compound	symmetry	case	theory	remark	result
TaNb₆	I4/mmm	-	r²SCAN	-	volume 18 Å³ per atom
BeGePAs	Cc	point defect Be_Ge⁰, cell size N_atoms = 40	r²SCAN	-	mean outward shift of the defect site's first shell of neighbours -0.144 Å; largest shift of a host atom 0.165 Å
BaAu₂GeTe₄	I222	-	GGA-PBEsol	doubtful: it relaxed to a cell whose proportions differ from the given one's by over 8%	formation energy -0.5 eV per atom
Ag2Cu3In	Cm	-	GGA-PBEsol	-	shortest distance between two atoms 2.489 Å
NpSeO₅	P2₁/m	atomically thin sheet, thickness 1 layer	r²SCAN+D3(BJ)	-	electron affinity 5.8 eV
GaAl4N2P3	I-4m2	-	r²SCAN	-	lattice constant a 3.581 Å; lattice constant c 24.58 Å; density 3.146 g/cm³; mean distance to the nearest neighbour 2.122 Å; shortest distance between two atoms 2.005 Å
D03 Fe₃Ge	-	point defect Cr_Ge, sublattice concentration 1/8	GGA-PBEsol	doubtful	substitution energy 0.8 eV
Sr₂Rh₄NiSb₃	C222	point defect Pt_Rh (site 2 of 3), sublattice concentration 1/12	r²SCAN	-	substitution energy 0.1 eV